Computed values

Within HSE06-D3(BJ)//r²SCAN+rVV10, the reaction Ga(OH)2* + F* + H2O(g) → Ga(OH)3* + HF(g) at a top Ga atom (originally bonded to 3 F and 2 O) on fluorinated β-Ga2O3(010), with 11.6 F per nm² (1.37 nm² cell) (remark: not checked against measurements; a state may be metastable; the surface is metastable, as it has a lower form) is found to have a reaction energy of the ligand's uptake of 0.10 eV.
a free-standing (010) slab of monoclinic (P21/c) Hf0.5Zr0.5O2 with 6 cation layers (hafnium and zirconium occupying alternate planes, 1 HCl added to each face of the 27 Å² cell) was studied in one-shot HSE06 on r²SCAN+rVV10 orbitals and geometries (remark: not checked against measurements; sensitive to the arrangement of H), where its change in ionization potential relative to the bare film (from the bulk VBM, averaged over both surfaces) equals 0.19 eV.
A surface Ti atom (bonded to 6 Si, and to O of the adsorbate; level with the adsorbate-free surface's top heavy atom) beside reacted N2O (split into N2 (on Ti) and O (on Si and Ti)) on clean (001) face of TiSi2 in the C54 structure (0.64 nm⁻² coverage) was studied in r²SCAN ΔSCF on r²SCAN+rVV10 geometries (remark: its lab check passed, but had no case like this; the thin slab distorts; the surface is metastable, as it has a lower form; other products may be lower), where its ΔBE(Ti 2p3/2) vs. the substrate peak equals 0.78 eV, its initial-state contribution to the substrate-referenced titanium 2p3/2 binding-energy shift equals 0.98 eV and its Ti 2p3/2 XPS shift due to final-state effects, measured from the substrate's own peak equals -0.20 eV.
the reaction C2H6* → 2 CH3* on Si-terminated MnP-type RhSi(011) (axes b < a < c) was studied in harmonic transition-state theory on r²SCAN+rVV10//rev-vdW-DF2 (remark: the same calculation in rev-vdW-DF2 missed its lab check on barriers), where its lg(k_fwd/s⁻¹) at 200 °C equals -10.0, its lg(k_fwd/s⁻¹) at 300 °C equals -6.0, its lg(k_fwd/s⁻¹) at 400 °C equals -3.1, its log10 of the site-normalized backward rate constant in s⁻¹ at unit coverages, 300 °C equals -14.5 and its log10 γ at 300 °C, γ = reaction probability per gas-surface collision equals -17.5.
Within HISS, the F-for-O substitution in amorphous Ga-Zn oxide with 1 Ga to every 5 Zn (site: O, original bonds: Zn 1.90/1.95/1.99/2.06 Å, Fermi level: CBM, reference states: ½F2 and ½O2) (remark: a learned potential made the glass; not checked against measurements; one site in one model) is found to have a defect formation energy E^f[X^q] for q = +1 of 0.14 eV.
Within RPBE + transition-state theory with r²SCAN vibrations, Mo3Si in Pm-3n (0.2 at.% excess Mo) (remark: the same calculation in r2SCAN missed its lab check on diffusion in compounds; a lower path may exist) is found to have an activation energy for net-transport (non-tracer) diffusion of whole formula units at 300 °C of 5.12 eV, a lg(D/(cm²/s)) for net, non-tracer transport of entire formula units, T = 100 °C of -71.5, a lg(D/(cm²/s)) for net, non-tracer transport of entire formula units, T = 300 °C of -47.4 and a lg(D/(cm²/s)) for net, non-tracer transport of entire formula units, T = 400 °C of -40.7.
the reaction Co(acac)2(g) + SiCl4(g) + 3 H2(g) → CoSi(s) + 2 CH2CCHCCH(g) + 4 HCl(g) + 4 H2O(g) (acac: acetylacetonate) was studied in ωB97M-V with measured sublimation enthalpies and rev-vdW-DF2's formation energy of the solid (remark: this method missed its lab check), where its enthalpy change of the reaction at 298 K equals 8.92 eV.
Within GGA-PBEsol, a (301)-oriented surface of RuAl in Pm-3m (unreconstructed, vicinal to Al-ended (100), second lowest-energy edge termination in PBEsol at midway chemical potentials, whose least coordinated atom is Al with 8 neighbours, with 0.5 fewer Al atoms per period than the crystal and its terraces would have) (remark: not checked against measurements) is found to have an E_surf (chemical potentials midway between the pure elements' limits) of 1.97 J/m^2.
The intrinsic stacking fault (ISF) on (111) in Al in Fm-3m (2% biaxial compressive strain in the plane) was studied in PBEsol on r²SCAN geometries (remark: not checked against measurements), where its planar fault energy equals 127 mJ/m².
the reaction H2O + SiF(OH)2(SiH3) → SiF(OH)3 + SiH4 in aqueous solution (1 M undissociated species in pure water, implicit solvent only) was studied in DLPNO-CCSD(T)/CBS//B3LYP-D4 plus ωB97M-V/SMD solvation (remark: checked against only a few measurements), where its ΔrG(25 °C) equals -125.0 kJ mol⁻¹.
rutile-structured TiO2 ((101) film strained 25% of the way to the lattice of SnO2, space group P1, the ideal rutile cell's axes) was studied in GGA-PBEsol (remark: not checked against measurements; its symmetry isn't settled; undoped rutile TiO2 comes out much too soft), where its polar displacement parallel to a averaged over titanium sites equals 0.001 Å, its mean polar displacement Δ_Ti along b equals 0.000 Å, its avg. Ti polar shift ∥ c equals 0.000 Å and its ionic polarization P_ion (nominal charges) equals 0.1 μC/cm².
Within HSE06-D3(BJ)//r²SCAN+rVV10, the reaction Hf(NMe2)4 → HfC8H24N4(H)* (in which the surface's O-H bond parts, with what it took from the surface in brackets; Hf(NMe2)4 = tetrakis(dimethylamido)hafnium) at a full inhibitor layer of iodoethane (bound by EtI → C2H5* + I*; 1.7 per nm²) on a-HfO2 with an OH site density of 6.7 sites/nm² (slab cell with a surface area of 1.19 nm²) (remark: not checked against measurements; one patch of a glass that a learned potential made; other bonds change too) is found to have a ΔE_rxn (separated reactants → adsorbed products) of -2.12 eV.
the gas-phase dissociation GaFBr⁻ → GaBr + F⁻ was studied in ωB97M-V//ωB97X-D3(BJ) (remark: not checked against measurements), where its E_diss at 0 K equals 2.83 eV.
Within PBEsol on r²SCAN geometries, the γ-line for a rigid shift of 1/3[11-20] on the (0001) plane of NbSi2 in P6222 (slip between atomic layers separated by 2.19 Å) (remark: not checked against measurements) is found to have an unstable stacking fault energy γ_usf with relaxation only normal to the slip plane of 2101 mJ/m².
SiH3 adsorbed on Ru(0001) precovered with 1 ML H in fcc hollows (coverage 0.99 × 10¹⁴ cm⁻², molecular state) was studied in RPBE (remark: not checked against measurements; a bond of the surface opens), where its binding energy to the surface (negative if bound) equals -1.29 eV.
Within transition-state theory on optB88-vdW//r²SCAN+rVV10, Si2Cl6 adsorbed on a-SiO2 with an OH site density of 4.1 sites/nm² (slab cell with a surface area of 1.45 nm²) (remark: not checked against measurements; one patch of a glass that a learned potential made; the slab has a lower form) is found to have an Arrhenius activation energy of molecular desorption at 250 °C of 0.91 eV, a log10 of the first-order rate constant for molecular desorption in s⁻¹ at 150 °C of 6.1, a log10 of the first-order rate constant for molecular desorption in s⁻¹ at 250 °C of 8.2, a log10 of the first-order rate constant for molecular desorption in s⁻¹ at 350 °C of 9.6 and a log10 of the first-order rate constant for molecular desorption in s⁻¹ at 450 °C of 10.6.
S substituting for Ni at the Σ7 (321)[-111] symmetric tilt grain boundary in CsCl-type NiAl (3.26 solute atoms per nm²) was studied in r²SCAN + Landauer transport (remark: this method missed its lab check on pure metals' clean boundaries; the solute changed the boundary's structure; may not be converged), where its solute-induced increase in specific grain boundary resistance equals 0.736 fΩ m², its Sharvin-corrected specific resistance equals 1.48 fΩ m², its mean electron reflection probability equals 60.7 % and its Landauer conductance per unit area equals 0.4113 ×10¹⁵ S/m².
A surface O atom (bonded to 2 Al, and to Si of the adsorbate; accepting an H bond from O; 0.2 Å above the adsorbate-free surface's top heavy atom) beside the adsorbed product of the step O-H* + SiMe2(NMe2)2 → O-SiMe2(NMe2)* + HNMe2 on hydroxylated α-Al2O3(0001) (15.3 bridging OH/nm²) (0.73 nm⁻² coverage) was studied in r²SCAN on r²SCAN+rVV10 geometries (remark: the product may have lower forms), where its Bader atomic charge q(O) in the electronic ground state equals -1.64 e and its QTAIM charge of O in the presence of the core hole, including the hole's charge equals -0.94 e.
Within HSE, lithium on the zirconium site in baddeleyite (ZrO2) (spin state with total moment 1 μB for defect charge -2 and 0 μB for defect charge -3) (remark: one charge is never the lowest (negative U); such barriers missed their lab check, and real ones can be far lower) is found to have a classical electron capture barrier at charge -2 from the configuration coordinate diagram of 1.12 eV.
manganese atom replacing molybdenum next to a missing selenium atom in a free-standing 2H-MoSe2 monolayer was studied in r²SCAN+rVV10, where its equilibrium charge state at midgap equals 0.00 e.
Within harmonic transition-state theory on rev-vdW-DF2, the reaction CCN* → CN* + C* on Ni/Si-terminated NiSi(111) (remark: this method missed its lab check on barriers; the surface itself rearranges) is found to have a log10 of the site-normalized backward rate constant in s⁻¹ at unit coverages, 300 °C of 0.6.
Within transition-state theory on optB88-vdW//r²SCAN+rVV10, bis(ethylcyclopentadienyl)ruthenium adsorbed on a full inhibitor layer of (dimethylamino)trimethylsilane (bound by SiMe3(NMe2) + H* → SiC3H9* + C2H7N; 2.0 per nm²), less one molecule per cell, on beta-Si3N4 (0001) with 6.0 OH and 6.0 NH groups per nm² (lateral cell area 1.50 nm², under 10 Pa of gas) (remark: not checked against measurements; the slab has a lower form; with estimated vibrations) is found to have a log10(equilibrium coverage) of the molecularly adsorbed species at 250 °C, as a fraction of sites and with reactions neglected of -1.8.
Gallium on the molybdenum site in MoSi2 in I4/mmm was studied in RPBE + defect scattering theory (remark: not checked against measurements; only the initial slope, as a whole at.% may add far less; may not be converged with the cell's size), where its isotropic average of the dilute-limit defect resistivity per at.% equals 199 μΩ cm per at.%.
An O atom (bonded to 2 In and 2 Zn; 2.89 Å from the defect) at interstitial H (charge +1; as a hydroxyl; nearest metals Ga at 2.5 Å, Ga at 2.6 Å, Ga at 2.7 Å, In at 2.8 Å and Zn at 2.8 Å) in a-InGaZnO4 model prepared by cooling at 270 K/ps was studied in HSE06 on r²SCAN geometries (remark: such values missed their lab check; a learned potential made the glass; the sign means little, as η is near 1), where its ¹⁷O QCC (C_Q) equals -2.92 MHz.